We ran HSE06 ΔSCF on r2SCAN+rVV10 geometries on a surface O atom (bonded to Si, and to Si of the adsorbate; 0.5 Å below the adsorbate-free surface's top heavy atom; one of 3 alike) beside the adsorbed product of the step O-H* + (O)2SiCl2* → (O)3SiCl* + HCl (earlier: SiCl4 binds at O-H and loses Cl as HCl, then the grafted group loses Cl as HCl to another O-H) on a-SiO$_{2}$ with OH coverage of 4.1 nm⁻² (surface concentration Γ = 0.69 nm⁻²) (remark: its lab check passed, but had no case like this; one small patch, and a learned potential made the glass; the surface is metastable, as it has a lower form; the product may have lower forms) and found that its O 1s XPS binding energy referred to the vacuum level of the surface before adsorption and calibrated to a single measured peak is 538.28 eV and its O 1s relative binding energy (substrate line set to zero) is 0.11 eV.